formula & case & theory & remark & result \\
\hline
Si(111) capped by a monolayer of H, one on each topmost Si & etch step (*Si)3SiBr + Br(g) → (*Si)2SiBr2 + *Si• (Br• breaking the Si-Si back bond), simulation cell with a 1.15 nm² cross-section parallel to the surface & r2SCAN+rVV10 & not checked against measurements; without the halogen atom's spin-orbit coupling & E$_{ads}$ before reaction (negative = bound) -0.47 eV \\
hydroxylated α-quartz SiO$_2$(0001) surface with a geminal silanol density of 9.7 OH/nm² & etch step (*O)2SiF(OH) + HF(g) → (*O)SiF2(OH) + *OH (HF breaking the Si-O back bond), simulation cell with a 1.44 nm² cross-section parallel to the surface & ωB97M-V//r2SCAN+rVV10 & not checked against measurements & E$_{ads}$ before reaction (negative = bound) -0.47 eV; ΔE$_{rxn}$ (separated reactants → product) -0.06 eV; lowest reaction energy found among the sites, separated reactants to product -0.33 eV \\